First-principles data

Crystal	Symmetry	System	Functional	Remark	Result
Ru2Al3 intermetallic	I4/mmm	vacancy-mediated migration of Y, substitutional on the Al site, paired with V_Al	r²SCAN	-	Q_Bader(Y), lowest-energy state 1.42 e; magnetic moment of the yttrium atom in the minimum-energy configuration 0 Bohr magnetons; ground-state relaxation volume 5.4 Å^3; d_min(Y-Ru) in the lowest-energy configuration 2.63 Å; d_min(Y-Al) in the lowest-energy configuration 2.76 Å
N diffusion along the bcc W Σ3[1-10](111) STGB	-	-	r²SCAN	this method missed its lab check	substitutional N energy relative to the most stable N site there 1.89 eV; interstitial N energy relative to the most stable N site there 0.00 eV
SiO2 on Si0.5Ge0.5(001) strained to Si	-	O atom (bonded to 2 Si at 1.60 to 1.63 Å with an angle of 143°; 2.6 Å from the defect's centre; 1.3 Å into the Si0.5Ge0.5 from the interface) at interstitial H (charge +1; 1.8 Å into the Si0.5Ge0.5 from the interface) in a stack	HSE06 ΔSCF	atoms' shifts narrowly missed their lab check; one small model of the interface; the alloy is an ordered stand-in; includes a wider rearrangement of the stack; includes this model's interface dipole	O 1s chemical shift from the average binding energy in the bulk-like region of the amorphous SiO2 in the absence of the defect -0.77 eV
a-In-Zn-O (cation ratio In:Zn = 2:1)	-	O atom (bonded to 2 In and 2 Zn at 1.99 to 2.20 Å), quenched sample no. 5, free of defects	HSE06 on r2SCAN geometries	such values missed their lab check; a learned potential made the glass	¹⁷O C_Q 4.08 MHz
p(2×2) asymmetric-dimer phase of bare Ge(100)	-	band of the N-C stretch of CH3 bonded to N (mixed with the C-C stretch of CH3 bonded to C; the 3rd highest in wavenumber of 3 such; 3 modes per cell) at the reacting site after the step Hf(NEtMe)4 → Hf(NEtMe)3* + NEtMe*, in-plane cell area of 1.3 nm²	PBEsol	not checked against measurements; another conformer than in r2SCAN+rVV10; the product may have lower forms; rough, from few k-points	IR intensity per cell summed over both in-plane directions 240 km/mol
As2Se3 (amorphous)	-	reaction As-Se + NH3 → As-NH2 + H-Se of one molecule with one As-Se bond, unreacted host alone, at one 2.46 Å bond selected for a low saddle-point energy, between the attacked As (bonded to 3 Se) and the leaving Se (bonded to 2 As, bond angle 91°)	r2SCAN+rVV10	a learned potential made the glass	partial charge of the attacked arsenic from Bader analysis 0.50 e; partial charge (Bader) on the leaving Se -0.35 e
hydroxylated m-HfO2(-111) with terminal and bridging OH coverages of 2.3 and 2.3 nm⁻²	-	W atom (bonded to 6 Cl, and to O of the surface) of intact adsorbed WCl6, 0.76 nm⁻² coverage	r2SCAN+rVV10	at best metastable, as a reacted form is lower; a bond of the surface opens	shortest W–Cl bond length 2.29 Å; distance from W to its farthest bonded Cl neighbor 2.58 Å; distance from adsorbate W to the bonded surface O atom 1.85 Å; height above the topmost non-hydrogen atom of the adsorbate-free surface 1.2 Å
loss of one N atom from adsorbed N2O to the Ir(111) surface, leaving NO* and N*, at a chlorine precoverage of 7.8 atoms per nm²	-	in-plane cell area 1.03 nm²	r2SCAN+rVV10//rev-vdW-DF2	the same calculation in rev-vdW-DF2 missed its lab check on clean surfaces' barriers; the search may have missed a lower arrangement of the layer; an earlier saddle may be higher; it binds differently on the clean surface	change in transition-state energy from the clean surface, with both energies relative to the gas 1.21 eV
amorphous In-Ga-Zn oxide (In:Ga:Zn = 2:3:1)	-	O atom (bonded to 2 In, 1 Ga and 1 Zn at 1.89 to 2.27 Å), defect-free, quenched sample 6	r²SCAN	such values missed their lab check; a learned potential made the glass	¹⁷O C_Q -3.15 MHz; quadrupole asymmetry parameter η 0.50
HCOOH(ads) → COOH(ads) + H(ads) on Ru(10-15) with 2.2 nm⁻² of preadsorbed trimethylenemethane	-	1.35 nm² cell, tmm: trimethylenemethane	harmonic transition-state theory on r2SCAN+rVV10//rev-vdW-DF2	the same calculation in rev-vdW-DF2 missed its lab check on clean surfaces' barriers; the layer rearranges into a lower form than its reference; an adsorbed state may be short-lived; the layer has a lower arrangement that the search missed; the barrier may be too high, as the path starts above the reactants' lowest state; counts from the reactant's rearranged layer; the top may be too high, as its layer is in a higher form than the reactant's; the search may have missed a lower arrangement of the layer	log10 k_fwd (s⁻¹) at 200 °C 7.5; log10 k_fwd (s⁻¹) at 300 °C 8.5; log10 k_fwd (s⁻¹) at 400 °C 9.2
tetragonal (P42/nmc) HfO2 with La on 6.25% of the cation sites and V on 6.25% of the cation sites	-	stress-free, one quasi-random Hf28La2V2O64 cell	LDA	not checked against measurements; the tetragonal cell is distorted, and is tetragonal only on average	calculated Eg (counting any defect levels) 2.22 eV
SnO2 (amorphous)	-	one Ne atom, site of lowest insertion energy in one supercell, nearest atom of the unperturbed glass 1.49 Å from its center, tightest contact Ne–O 2.38 Å, thermal motion neglected	r2SCAN+rVV10	a learned potential made the glass; bonds of the glass change	harmonic wavenumber ν̃ of the highest-frequency guest mode in a rigid glass matrix 290 cm^-1; rigid-host harmonic frequency ω of guest mode 2 (in descending order of frequency) 170 cm^-1; 3rd highest harmonic vibrational wavenumber of the guest in the rigid glass 120 cm^-1
surface step Si2H6* + Cl* → SiH3SiH2* + HCl* on the Co/Si-terminated CoSi(100) surface at a preadsorbed Cl coverage of 8.5 nm⁻²	-	in-plane cell area 1.17 nm²	harmonic transition-state theory on r2SCAN+rVV10//rev-vdW-DF2	the same calculation in rev-vdW-DF2 missed its lab check on clean surfaces' barriers; the surface itself rearranges; the layer rearranges into a higher form than its reference, and a lower one may exist; the slab's lower magnetic state isn't used	common logarithm of the rate constant of the back reaction in s⁻¹ per site, at 300 °C and unit coverages -0.6
Sn-doped BP (F-43m, 6.7×10²⁰ cm⁻³, 1.56% of B sites substituted)	-	neutral dopants in a periodic supercell, undoped r2SCAN lattice parameters, without SOC	TASK on r2SCAN geometries	the same calculation in HSE06 missed its lab check	εF − εv 1.567 eV; optical effective mass of electrons m*_opt 0.351 m_e; plasma energy Ep without background dielectric screening 1.62 eV
clean (2 × 1) Si(001) surface	-	band of the wag of GeH2 bonded to Ge (mixed with the wag of H bonded to Ge and Si; the higher in wavenumber of 2 such; one mode per cell) at the reacting site after the step Ge2H6(g) → Ge2H5* + H* (at the two atoms of one dimer (bare Ge and bare Ge)), in-plane cell area of 2.4 nm²	r2SCAN+rVV10	the product may have lower forms	contribution of the assigned motion to the band 38 %
vacancy-compensated Y-doped Pca2₁ HfO2, Y on 12.5% of cation sites and vacancies on 3.12% of O sites	-	in-plane cell vectors of the polar phase's (111) plane scaled by +2% biaxial strain, own orientation of lowest energy, one special quasi-random Hf28Y4O62 cell	HSE06 on r2SCAN+rVV10 geometries	not checked against measurements	energy referenced to the polar Pca21 film 0.0 meV per formula unit
isolated Mg adatom at the A-type step (square microfacet) of Al(111)	-	-	transition-state theory on RPBE with r2SCAN+rVV10's prefactor	the same calculation in r2SCAN+rVV10 missed its lab check on barriers; only a scale, as the barrier is under 3 kT	per-path rate constant for adatom hopping on the terrace at 25 °C 8e+11 s⁻¹; per-path rate constant for adatom hopping on the terrace at 100 °C 9.1e+11 s⁻¹; per-path rate constant for adatom hopping on the terrace at 250 °C 1e+12 s⁻¹; per-path rate constant for adatom hopping on the terrace at 400 °C 1.1e+12 s⁻¹
Mo in place of an interfacial Ni atom in the NiAl(110)/Ru(0001) coincidence cell	-	most stable solute site, one solute atom every 0.93 nm², 8:15 match of surface cells, rotated 30°, Ru strained -0.2% and -2.2% in-plane	r²SCAN	an idealized interface, with no sites tried inside the Ru	nearest Ru neighbour distance from the Mo solute 2.35 Å; nearest Ni neighbour distance from the Mo solute 2.56 Å; nearest Al neighbour distance from the Mo solute 2.62 Å; Bader partial charge of the Mo impurity atom -0.65 e; Hirshfeld magnetic moment of the molybdenum solute 0.00 Bohr magnetons; molybdenum solute atomic volume from Voronoi analysis 13.8 Å^3
zinc-blende GaAs	F-43m	Cd on Ga's site, in its lowest form at each charge	HSE06	-	E_f(strained) − E_f(unstrained) for q = -1 at EF = E_VBM, hydrostatic ΔV/V0 = -1.5% 66 meV; E_f(strained) − E_f(unstrained) for q = -1 at EF = E_VBM, hydrostatic ΔV/V0 = +1.5% -65 meV; change in defect formation energy at -2% biaxial strain in the (001) plane for charge state -1, with the Fermi level at the VBM 13 meV; change in defect formation energy at +2% biaxial strain in the (001) plane for charge state -1, with the Fermi level at the VBM -243 meV; formation energy relative to the unstrained crystal at -1% strain under [110] uniaxial stress, charge -1, Fermi energy at the valence band edge -36 meV; formation energy relative to the unstrained crystal at +1% strain under [110] uniaxial stress, charge -1, Fermi energy at the valence band edge -59 meV
gas-phase protolysis TaH3Cp2 + HCl → TaH2Cp2Cl + H2	-	-	PW6B95-D3(BJ)//ωB97X-D3(BJ)	the same calculation in ωB97M-V missed its lab check on transition metals' reaction enthalpies	ΔHr(T = 298 K) -78.6 kJ mol⁻¹
gaseous SeO2(OH)2	-	name: dihydroxodioxoselenium	G0W0@ωB97X-D3(BJ)//ωB97X-D3(BJ)	-	binding energy of occupied level 7 counted down from the HOMO, degenerate levels counted once 16.4 eV; binding energy of occupied level 8 counted down from the HOMO, degenerate levels counted once 17.1 eV; binding energy of occupied level 9 counted down from the HOMO, degenerate levels counted once 18.1 eV; binding energy of occupied level 10 counted down from the HOMO, degenerate levels counted once 19.9 eV
gaseous Ir(NMe2)2	-	name: bis(dimethylamido)iridium	CCSD(T)//ωB97X-D3(BJ)	not checked against measurements	vertical ionization energy 7.48 eV; vertical electron affinity 1.12 eV; adiabatic electron affinity 1.22 eV; vertical electron detachment energy of the anion 1.18 eV
wurtzite GaN	P63mc	N self-interstitial neighboring In replacing Ga, overall spin moment 1 μB when the defect charge is +2, 2 μB when it is +1	HISS + one-dimensional multiphonon theory with HSE06 coupling	the pair isn't bound at some charges; depends on where the coupling is taken; such values missed their lab check badly, and real capture can be far faster	direct multiphonon hole capture cross-section at room temperature, charge state +1 2.8e-17 cm²
perovskite-type SrHfO3 co-doped on the Hf sublattice with 1 Mg and 1 W per 8 formula units	-	lowest-energy configuration found, relaxed to zero stress, space group P-1	LDA	not checked against measurements	calculated Eg 2.19 eV